First-principles data

Mn2Ag2AlS6(010) surface [C2/m] (10.1 Å film) was studied in LDA (remark: doubtful: it includes the strain energy of another functional's geometry), where its surface energy equals 0.68 J/m².

TiVInC(11-20) surface [P63mc] (7.6 Å film) was studied in r2SCAN, where its work function equals 3.67 eV.

A neutral vacancy on the K sublattice in K2GeCl6 [I4/m] (36-atom cell, from the pure elements) was studied in PBEsol, where its formation energy equals 5.14 eV.

Within rVV10, ordered GaTe0.125Se0.625S0.25 [P1] is found to have a lattice constant a of 3.844 Å, a lattice constant b of 6.636 Å and a lattice constant c of 16.60 Å.